Computed values

Q: What does PBEsol on rescaled r2SCAN geometries give for cleavage fracture on a (0001) plane decorated with Si_Ru substitutional defects in Ru (ruthenium metal) (space group P6₃/mmc, No. 194) (1 Si per 4 primitive in-plane unit cells (planar density 3.95 × 10¹⁴ cm⁻²), electrically neutral cell, fracture plane between layers initially 2.13 Å apart) (remark: not checked against measurements; may be of another magnetic state)?
A: The Griffith work of fracture after relaxation (both fracture surfaces together) is 5.47 J m-2.

Task: estimate the r2SCAN+rVV10 on r2SCAN geometries result for cleavage on the (100) plane of NiSi (space group Pnma) (MnP-type structure, axes b < a < c, cut between atomic planes 0.87 Å apart, with Ni outermost on one side and Si on the other) (remark: not checked against measurements; r2SCAN probably overstates the clean faces' magnetism).
Answer: relaxed cleavage energy (sum over both faces, 1×1 cell) 5.20 J m-2

Task: estimate the PBEsol on rescaled r2SCAN geometries result for cleavage fracture on a (111) plane decorated with Be_Cu substitutional defects in Cu (copper) (space group Fm3̄m, No. 225) (1 Be per 4 primitive in-plane unit cells (planar density 4.52 × 10¹⁴ cm⁻²), electrically neutral cell, fracture plane between layers initially 2.06 Å apart) (remark: not checked against measurements).
Answer: Griffith work of fracture after relaxation (both fracture surfaces together) 3.37 J m-2

Task: estimate the PBEsol on rescaled r2SCAN geometries result for cleavage fracture on (111) planes in TiN (titanium mononitride) (space group Fm3̄m, No. 225) (cleavage between adjacent N and Ti planes spaced 1.22 Å apart) (remark: not checked against measurements).
Answer: relaxed cleavage energy (sum over both faces, 1×1 cell) 7.69 J m-2, rigid W_sep (both faces together, unrelaxed) 10.62 J m-2 and σ_max of the rigid traction–separation curve (estimated at the r²SCAN peak position) 68.4 GPa

Task: estimate the r2SCAN result for cleavage through a sheet of Ag on Al sites in the (111) plane of Al (space group Fm-3m) (3.63 Ag per nm² or 1 per 4 primitive cells of the plane, neutral cell, cut between atomic planes 2.30 Å apart) (remark: not checked against measurements).
Answer: Griffith work of fracture after relaxation (both fracture surfaces together) 1.706 J m-2

Task: estimate the r2SCAN+rVV10 on r2SCAN geometries result for cleavage fracture on (110) planes in Pt (platinum) (space group Fm3̄m, No. 225) (cleaved between atomic layers spaced 1.39 Å apart) (remark: not checked against measurements).
Answer: relaxed cleavage energy (sum over both faces, 1×1 cell) 5.01 J m-2, rigid W_sep (both faces together, unrelaxed) 5.35 J m-2 and σ_max of the rigid traction–separation curve (estimated at the r²SCAN peak position) 30.2 GPa

Q: What does r2SCAN+rVV10 on rescaled PBEsol geometries give for cleavage along a (0001) plane doped with V at Co sites in Co (cobalt) (space group P6₃/mmc, No. 194) (1 V per 4 primitive in-plane unit cells (planar density 4.78 × 10¹⁴ cm⁻²), electrically neutral cell, fracture plane between layers initially 1.98 Å apart) (remark: not checked against measurements)?
A: The Griffith work of fracture after relaxation (both fracture surfaces together) is 5.09 J m-2.

Task: estimate the r2SCAN result for cleavage fracture on (211) planes in NaCl (table salt) (space group Fm3̄m, No. 225) (sodium and chlorine in the top layer of each fracture surface, split between planes spaced 1.14 Å apart) (remark: not checked against measurements).
Answer: relaxed cleavage energy (sum over both faces, 1×1 cell) 1.084 J m-2, rigid W_sep (both faces together, unrelaxed) 1.536 J m-2, maximum traction under rigid separation 6.20 GPa, crack opening at the maximum of the traction–separation curve 0.8 angstrom and rigid decohesion energy per bond crossing the cleavage plane 0.46 eV

Task: estimate the PBEsol on rescaled r2SCAN geometries result for cleavage fracture on (101̄0) planes in Zn (zinc) (space group P6₃/mmc, No. 194) (cleaved between atomic layers spaced 1.51 Å apart) (remark: not checked against measurements; may depend on the slab's thickness).
Answer: relaxed cleavage energy (sum over both faces, 1×1 cell) 1.75 J m-2

Q: What does RPBE on rescaled r2SCAN geometries give for cleavage fracture on (111) planes in NiAl (nickel monoaluminide) (space group Pm3̄m, No. 221) (for a stepped cleave in a cell measuring 4.05 by 7.01 Å) (remark: not checked against measurements)?
A: The relaxed work of separation W_sep for the lowest-energy structure found with r2SCAN (both surfaces combined) is 3.47 J m-2.

Task: estimate the HSE06 on r2SCAN geometries result for cleavage fracture on (1̄11) planes in HfO₂ (hafnia) (space group P2₁/c, No. 14) (monoclinic baddeleyite phase, a < b < c, β = 100°, cleaved between atomic layers 0.67 Å apart, both surfaces O-terminated) (remark: not checked against measurements).
Answer: relaxed cleavage energy (sum over both faces, 1×1 cell) 2.30 J m-2

Task: estimate the r2SCAN+rVV10 on r2SCAN geometries result for cleavage fracture on (112̄0) planes in GeTe (germanium monotelluride) (space group R3m, No. 160) (polar rhombohedral structure, cut between atomic planes 2.09 Å apart, with Ge and Te outermost on both sides) (remark: not checked against measurements).
Answer: relaxed cleavage energy (sum over both faces, 1×1 cell) 1.006 J m-2, rigid W_sep (both faces together, unrelaxed) 1.404 J m-2 and σ_max of the rigid traction–separation curve (estimated at the r²SCAN peak position) 8.24 GPa

Task: estimate the HSE06 on r2SCAN geometries result for cleavage fracture on (100) planes in Si (silicon) (space group Fd3̄m, No. 227) (cleaved between atomic layers spaced 1.36 Å apart) (remark: not checked against measurements).
Answer: relaxed cleavage energy (sum over both faces, 1×1 cell) 4.72 J m-2

Task: estimate the PBEsol on rescaled r2SCAN geometries result for cleavage fracture on (211) planes in Ir (iridium) (space group Fm3̄m, No. 225) (cleaved between atomic layers spaced 0.78 Å apart) (remark: not checked against measurements).
Answer: relaxed cleavage energy (sum over both faces, 1×1 cell) 6.37 J m-2, rigid W_sep (both faces together, unrelaxed) 6.70 J m-2 and σ_max of the rigid traction–separation curve (estimated at the r²SCAN peak position) 43.4 GPa

Task: estimate the r2SCAN+rVV10 on r2SCAN geometries result for cleavage fracture on a (111) plane decorated with Sn_Au substitutional defects in Au (gold) (space group Fm3̄m, No. 225) (1 Sn per 4 primitive in-plane unit cells (planar density 3.39 × 10¹⁴ cm⁻²), electrically neutral cell, fracture plane between layers initially 2.38 Å apart) (remark: not checked against measurements).
Answer: Griffith work of fracture after relaxation (both fracture surfaces together) 2.00 J m-2

Task: estimate the r2SCAN+rVV10 on r2SCAN geometries result for cleavage on the (112) plane of WSi2 (space group I4/mmm) (C11b structure, cut between atomic planes 0.67 Å apart, with Si outermost on both sides) (remark: not checked against measurements).
Answer: relaxed cleavage energy (sum over both faces, 1×1 cell) 5.71 J m-2, rigid W_sep (both faces together, unrelaxed) 6.53 J m-2 and σ_max of the rigid traction–separation curve (estimated at the r²SCAN peak position) 46.8 GPa

Task: estimate the r2SCAN+rVV10 on r2SCAN geometries result for cleavage fracture on (001) planes in TaAl₃ (tantalum trialuminide) (space group I4/mmm, No. 139) (D022 structure, cut between atomic planes 2.12 Å apart, with Al outermost on one side and Ta and Al on the other) (remark: not checked against measurements).
Answer: relaxed cleavage energy (sum over both faces, 1×1 cell) 4.84 J m-2, rigid W_sep (both faces together, unrelaxed) 5.05 J m-2 and σ_max of the rigid traction–separation curve (estimated at the r²SCAN peak position) 31.7 GPa

Task: estimate the r2SCAN result for brittle cleavage on a (100) plane containing an interstitial hydrogen layer in Mo (molybdenum) (space group Im3̄m, No. 229) (Γ_H = 20.14 nm⁻² (2 per primitive 2D cell), cell charge q = 0, cleaved between atomic planes spaced by 1.58 Å) (remark: not checked against measurements; may depend on the slab's thickness; r2SCAN probably overstates the clean faces' magnetism).
Answer: Griffith work of fracture after relaxation (both fracture surfaces together) 3.86 J m-2

Task: estimate the r2SCAN+rVV10 on r2SCAN geometries result for cleavage fracture on (100) planes in Ir-Al compound IrAl (space group Pm3̄m, No. 221) (for a stepped cleave in a cell measuring 4.23 by 4.23 Å) (remark: not checked against measurements).
Answer: relaxed work of separation W_sep for the lowest-energy structure found with r2SCAN (both surfaces combined) 5.52 J m-2

Task: estimate the PBEsol on rescaled r2SCAN geometries result for cleavage fracture on (110) planes in NbC (niobium monocarbide) (space group Fm3̄m, No. 225) (niobium and carbon in the top layer of each fracture surface, split between planes spaced 1.58 Å apart) (remark: not checked against measurements; may be of another magnetic state; may depend on the slab's thickness).
Answer: relaxed cleavage energy (sum over both faces, 1×1 cell) 6.74 J m-2

Q: What does PBEsol on rescaled r2SCAN geometries give for cleavage fracture on (110) planes in HfN (hafnium mononitride) (space group Fm3̄m, No. 225) (for a stepped cleave in a cell measuring 4.52 by 6.40 Å) (remark: not checked against measurements)?
A: The relaxed work of separation W_sep for the lowest-energy structure found with r2SCAN (both surfaces combined) is 4.92 J m-2.

Task: estimate the PBEsol on rescaled r2SCAN geometries result for cleavage fracture on (100) planes in PtAl₂ (platinum dialuminide) (space group Fm3̄m, No. 225) (fluorite-type structure, with a stepped cut in a cell of 4.17 × 8.34 Å) (remark: not checked against measurements).
Answer: relaxed work of separation W_sep for the lowest-energy structure found with r2SCAN (both surfaces combined) 3.43 J m-2

Task: estimate the r2SCAN result for cleavage on the (110) plane of In (space group I4/mmm) (body-centred tetragonal structure, cut between atomic planes 2.28 Å apart) (remark: not checked against measurements; in r2SCAN the structure is unstable, or nearly so, even before it's strained).
Answer: relaxed cleavage energy (sum over both faces, 1×1 cell) 0.850 J m-2, rigid W_sep (both faces together, unrelaxed) 0.856 J m-2, maximum traction under rigid separation 4.82 GPa, crack opening at the maximum of the traction–separation curve 0.6 angstrom and rigid decohesion energy per bond crossing the cleavage plane 0.15 eV

Q: What does r2SCAN give for cleavage fracture on (111) planes in C (carbon) (space group Fd3̄m, No. 227) (cleaved between atomic layers spaced 1.54 Å apart) (remark: not checked against measurements)?
A: The relaxed cleavage energy (sum over both faces, 1×1 cell) is 9.86 J m-2, the rigid W_sep (both faces together, unrelaxed) is 11.43 J m-2, the maximum traction under rigid separation is 106.8 GPa, the crack opening at the maximum of the traction–separation curve is 0.45 angstrom and the rigid decohesion energy per bond crossing the cleavage plane is 3.91 eV.

Task: estimate the HSE06 on r2SCAN geometries result for cleavage fracture on (111) planes in CaF₂ (calcium fluoride) (space group Fm3̄m, No. 225) (fluorite structure, cleaved between atomic layers 1.57 Å apart, both surfaces F-terminated) (remark: not checked against measurements).
Answer: relaxed cleavage energy (sum over both faces, 1×1 cell) 0.787 J m-2

Task: estimate the RPBE on rescaled r2SCAN geometries result for cleavage on the (100) plane of ZrC (space group Fm-3m) (cut between atomic planes 2.36 Å apart, with Zr and C outermost on both sides) (remark: not checked against measurements).
Answer: relaxed cleavage energy (sum over both faces, 1×1 cell) 2.85 J m-2, rigid W_sep (both faces together, unrelaxed) 3.02 J m-2 and σ_max of the rigid traction–separation curve (estimated at the r²SCAN peak position) 24.1 GPa

Q: What does r2SCAN give for cleavage fracture on (100) planes in RuAl (ruthenium aluminide) (space group Pm3̄m, No. 221) (cleavage between adjacent Ru and Al planes spaced 1.49 Å apart) (remark: not checked against measurements; r2SCAN probably overstates the clean faces' magnetism)?
A: The relaxed cleavage energy (sum over both faces, 1×1 cell) is 5.63 J m-2, the rigid W_sep (both faces together, unrelaxed) is 6.11 J m-2, the maximum traction under rigid separation is 37.0 GPa, the crack opening at the maximum of the traction–separation curve is 0.67 angstrom and the rigid decohesion energy per bond crossing the cleavage plane is 0.56 eV.

Q: What does PBEsol on rescaled r2SCAN geometries give for cleavage on the (11-20) plane of AlN (space group P63mc) (wurtzite structure, cut between atomic planes 1.55 Å apart, with Al and N outermost on both sides) (remark: not checked against measurements)?
A: The relaxed cleavage energy (sum over both faces, 1×1 cell) is 4.84 J m-2, the rigid W_sep (both faces together, unrelaxed) is 5.71 J m-2 and the σ_max of the rigid traction–separation curve (estimated at the r²SCAN peak position) is 43.3 GPa.

Task: estimate the r2SCAN result for cleavage on the (100) plane of LiF (space group Fm-3m) (cut between atomic planes 1.99 Å apart, with Li and F outermost on both sides) (remark: not checked against measurements).
Answer: relaxed cleavage energy (sum over both faces, 1×1 cell) 0.878 J m-2, rigid W_sep (both faces together, unrelaxed) 0.916 J m-2, maximum traction under rigid separation 8.91 GPa, crack opening at the maximum of the traction–separation curve 0.3 angstrom and rigid decohesion energy per bond crossing the cleavage plane 0.23 eV